- Ag_Co in CoSi(100) (Co/Si-terminated, site depth 0.1 Å): r2SCAN+rVV10 on rescaled rev-vdW-DF2 geometries (remark: the same calculation in rev-vdW-DF2 missed its lab check on pure metals; the slab may have a lower magnetic state; the clean slab may be magnetic) substitution energy of Ag for Co relative to solid Ag and ferromagnetic bulk Co 0.61 eV
- Si-terminated PtSi(011) slab with W substituted at one Si site 3.1 Å below the surface, unit cell with b < a < c, W leaves the site during geometry optimization: r2SCAN+rVV10 on rescaled rev-vdW-DF2 geometries (remark: the same calculation in rev-vdW-DF2 missed its lab check on pure metals; a host atom moved far off its site) E_f(W_Si) with respect to solid W and Si 3.18 eV, impurity segregation energy, E(this site) − E(same site type 5.1 Å deep) -0.64 eV
- tetragonal MoSi2(110) surface (Mo/Si-terminated) containing one B-on-Si point defect at a depth of 2.3 Å: BEEF-vdW on rescaled rev-vdW-DF2 geometries (remark: the same calculation in rev-vdW-DF2 missed its lab check on pure metals) energy change on replacing one silicon atom with boron drawn from gaseous BH3 less 3/2 H2, the removed atom going to solid silicon 0.70 eV, impurity segregation energy, E(this site) − E(same site type 4.5 Å deep) -0.10 eV
- Rh_Al in IrAl(110) (Al/Ir-terminated, site depth 2.2 Å): r2SCAN+rVV10 on rescaled rev-vdW-DF2 geometries (remark: the same calculation in rev-vdW-DF2 missed its lab check on pure metals) E_f(Rh_Al) with respect to solid Rh and Al 3.32 eV, impurity segregation energy, E(this site) − E(same site type 4.4 Å deep) -0.42 eV
- single O-for-Co substitution 0.7 Å under the terminating Si plane of CoSi2(111), relaxed O position: off-site: r2SCAN+rVV10 on rescaled rev-vdW-DF2 geometries (remark: the same calculation in rev-vdW-DF2 missed its lab check on pure metals; the thin clean slab is slightly more stable with its upper planes slid) formation energy of substitutional O from gaseous H2O, yielding H2 gas and ferromagnetic bulk Co 1.18 eV, impurity segregation energy, E(this site) − E(same site type 3.8 Å deep) -0.77 eV
- Ge substituting for one Co atom at a depth of 4.1 Å in Al/Co-terminated CoAl(110): RPBE on rescaled rev-vdW-DF2 geometries (remark: the same calculation in rev-vdW-DF2 missed its lab check on pure metals) substitution energy of Ge for Co relative to solid Ge and ferromagnetic bulk Co 2.61 eV
- Ga-doped ferromagnetic Ni(111) (one Ni site substituted, 4.0 Å below the surface): BEEF-vdW on rescaled rev-vdW-DF2 geometries (remark: the same calculation in rev-vdW-DF2 missed its lab check on pure metals) incorporation energy of Ga in place of Ni (Ga supplied by gaseous GaH3 minus 3/2 H2, removed atom added to the ferromagnetic Ni crystal) -2.29 eV
- Sn on Ru's site in amorphous Ru37Ta37N26, mean over sites: RPBE on r2SCAN geometries (remark: not checked against measurements; a learned potential made the glass; only 2 sites gave a value) substitutional defect formation energy (bulk Sn and bulk Ru reservoirs) 0.56 eV
- As-doped stepped Rh(211) (one dopant atom on the Rh site 2.2 Å below the surface): rev-vdW-DF2 (remark: this method missed its lab check on pure metals) energy change on replacing one rhodium atom with arsenic drawn from gaseous AsH3 less 3/2 H2, the removed atom going to solid rhodium -1.11 eV, impurity segregation energy, E(this site) − E(same site type 4.5 Å deep) -0.36 eV
- Ga-for-W substitution in amorphous W2N, arithmetic mean over sites: r2SCAN (remark: not checked against measurements; a learned potential made the glass) substitutional defect formation energy (bulk Ga and bulk W reservoirs) -0.25 eV
- single P-for-Ni substitution 4.3 Å under the terminating Al plane of NiAl(100): r2SCAN+rVV10 on rescaled rev-vdW-DF2 geometries (remark: the same calculation in rev-vdW-DF2 missed its lab check on pure metals; the clean slab may be magnetic) incorporation energy of P in place of Ni (P supplied by gaseous PH3 minus 3/2 H2, removed atom added to the ferromagnetic Ni crystal) 2.34 eV
- H in place of one Si atom in the top plane of the Si-terminated C54-TiSi2(111) surface, axes a < b < c, H sits at the side of the vacancy, whose formation is included: RPBE on rescaled rev-vdW-DF2 geometries (remark: the same calculation in rev-vdW-DF2 missed its lab check on pure metals; the clean surface is partly reconstructed) substitution energy (H taken from gaseous ½ H2, Si returned to solid Si) 0.16 eV, impurity segregation energy, E(this site) − E(same site type 4.4 Å deep) -1.75 eV
- P_Al in RhAl(110) (Al/Rh-terminated, site depth 2.2 Å): RPBE on rescaled rev-vdW-DF2 geometries (remark: the same calculation in rev-vdW-DF2 missed its lab check on pure metals) energy change on replacing one aluminum atom with phosphorus drawn from gaseous PH3 less 3/2 H2, the removed atom going to solid aluminum 1.71 eV, impurity segregation energy, E(this site) − E(same site type 4.3 Å deep) -0.53 eV
- single magnesium atom substituted into the tantalum lattice 4.6 Å beneath the (110) face: BEEF-vdW on rescaled rev-vdW-DF2 geometries (remark: the same calculation in rev-vdW-DF2 missed its lab check on pure metals) E_f(Mg_Ta) with respect to solid Mg and Ta 1.07 eV
- Al-for-Ta substitution in amorphous TaB2, arithmetic mean over sites: r2SCAN (remark: not checked against measurements; a learned potential made the glass) substitutional defect formation energy (bulk Al and bulk Ta reservoirs) 1.68 eV
- δ-Ni2Si(100) slab in which one Si atom 3.5 Å below the Ni-terminated surface is replaced by S, cell edges b₀ < a₀ < c₀: BEEF-vdW on rescaled rev-vdW-DF2 geometries (remark: the same calculation in rev-vdW-DF2 missed its lab check on pure metals; the clean slab may be magnetic) substitution energy ΔE_sub (S reservoir: H2S gas minus H2, Si reservoir: solid Si) 1.72 eV
- Pd substituting for one Si atom at a depth of 0.3 Å in Ni/Si-terminated NiSi(111), unit cell with b < a < c, Pd leaves the site during geometry optimization: rev-vdW-DF2 (remark: this method missed its lab check on pure metals) E_f(Pd_Si) with respect to solid Pd and Si 0.68 eV, impurity segregation energy, E(this site) − E(same site type 4.9 Å deep) -0.66 eV
- single platinum atom substituted into the copper lattice 2.1 Å beneath the (111) face: r2SCAN+rVV10 on rescaled rev-vdW-DF2 geometries (remark: the same calculation in rev-vdW-DF2 missed its lab check on pure metals) E_f(Pt_Cu) with respect to solid Pt and Cu -0.51 eV, impurity segregation energy, E(this site) − E(same site type 4.1 Å deep) 0.15 eV
- single As-for-Si substitution in the top atomic layer of the Si-terminated (112) facet of tetragonal-phase WSi2: rev-vdW-DF2 (remark: this method missed its lab check on pure metals) energy change on replacing one silicon atom with arsenic drawn from gaseous AsH3 less 3/2 H2, the removed atom going to solid silicon -1.38 eV, impurity segregation energy, E(this site) − E(same site type 4.4 Å deep) -1.27 eV
- Ge-doped stepped Mo(321) (one dopant atom on the Mo site 4.0 Å below the surface): BEEF-vdW on rescaled rev-vdW-DF2 geometries (remark: the same calculation in rev-vdW-DF2 missed its lab check on pure metals) E_f(Ge_Mo) with respect to solid Ge and Mo 0.16 eV
- Sn-doped stepped Ir(211) (one dopant atom on the Ir site 0.7 Å below the surface): RPBE on rescaled rev-vdW-DF2 geometries (remark: the same calculation in rev-vdW-DF2 missed its lab check on pure metals) substitutional energy of Sn at the Ir site (reference states: crystalline α-Sn and Ir) -1.23 eV, impurity segregation energy, E(this site) − E(same site type 4.6 Å deep) -2.12 eV
- Ga in place of one Ru atom 2.1 Å below the Ru(0001) surface: rev-vdW-DF2 (remark: this method missed its lab check on pure metals) energy change on replacing one ruthenium atom with gallium drawn from gaseous GaH3 less 3/2 H2, the removed atom going to solid ruthenium -1.57 eV, impurity segregation energy, E(this site) − E(same site type 4.2 Å deep) -0.09 eV
- Sn on Ta's site in amorphous Ta50C25N25, mean over sites: PBEsol on r2SCAN geometries (remark: not checked against measurements; a learned potential made the glass) substitutional defect formation energy (bulk Sn and bulk Ta reservoirs) 3.63 eV
- Ga in place of one Si atom 4.2 Å below the Si-terminated TaSi2(10-12) surface: r2SCAN+rVV10 on rescaled rev-vdW-DF2 geometries (remark: the same calculation in rev-vdW-DF2 missed its lab check on pure metals) energy change on replacing one silicon atom with gallium drawn from gaseous GaH3 less 3/2 H2, the removed atom going to solid silicon -1.07 eV
- F in place of one N atom 2.1 Å below the TiN(100) surface: rev-vdW-DF2 (remark: this method missed its lab check on pure metals; magnetic, but relaxed without spin) substitution energy (F taken from gaseous HF minus ½ H2, N returned to gaseous NH3 minus 3/2 H2) 2.42 eV, impurity segregation energy, E(this site) − E(same site type 4.3 Å deep) 0.68 eV
- Ag in place of one W atom 4.6 Å below the W(100) surface: BEEF-vdW on rescaled rev-vdW-DF2 geometries (remark: the same calculation in rev-vdW-DF2 missed its lab check on pure metals) E_f(Ag_W) with respect to solid Ag and W 2.76 eV
- single Mo-for-Nb substitution 3.3 Å under the terminating Si plane of NbSi2(10-12): RPBE on rescaled rev-vdW-DF2 geometries (remark: the same calculation in rev-vdW-DF2 missed its lab check on pure metals) E_f(Mo_Nb) with respect to solid Mo and Nb 0.28 eV, impurity segregation energy, E(this site) − E(same site type 4.1 Å deep) -0.03 eV
- Sc-terminated ScSi(010) slab with O substituted at one Sc site 4.8 Å below the surface, axes c < a < b, O relaxes off the site: RPBE on rescaled rev-vdW-DF2 geometries (remark: the same calculation in rev-vdW-DF2 missed its lab check on pure metals) substitution energy ΔE_sub (O reservoir: H2O gas minus H2, Sc reservoir: solid Sc) 2.53 eV
- (111) face of aluminum with one fluorine atom incorporated substitutionally in its first atomic layer, relaxed F position: off-site: r2SCAN+rVV10 on rescaled rev-vdW-DF2 geometries (remark: the same calculation in rev-vdW-DF2 missed its lab check on pure metals) substitution energy of F for Al (F referenced to gas-phase HF minus ½ H2, Al to solid Al) -1.36 eV, impurity segregation energy, E(this site) − E(same site type 4.7 Å deep) -1.64 eV
- Ag-for-Ru substitution in amorphous Ru50Ta50, arithmetic mean over sites: r2SCAN (remark: not checked against measurements; a learned potential made the glass; only 2 sites gave a value) substitutional defect formation energy (bulk Ag and bulk Ru reservoirs) 1.47 eV
- Si-terminated NiSi2(111) with one Si atom in the surface plane replaced by Mg: RPBE on rescaled rev-vdW-DF2 geometries (remark: the same calculation in rev-vdW-DF2 missed its lab check on pure metals) E_f(Mg_Si) with respect to solid Mg and Si -0.32 eV, impurity segregation energy, E(this site) − E(same site type 4.6 Å deep) -0.07 eV
- As in place of one Nb atom 4.6 Å below the Nb(110) surface: rev-vdW-DF2 (remark: this method missed its lab check on pure metals) energy change on replacing one niobium atom with arsenic drawn from gaseous AsH3 less 3/2 H2, the removed atom going to solid niobium -1.92 eV